At the DFT (PBEsol) level, Nb3WMo4 [P4/mmm] shows a K0 of 248 GPa. According to DFT (PBEsol), CaHgF4 [P4/mmm] has a K0 of 93 GPa. At the DFT (PBEsol) level, Hf2ZrRh [P4/mmm] shows a K0 of 135 GPa. According to r2SCAN meta-GGA, PdRu7Si4 [I-42m] has a K0 of 226 GPa.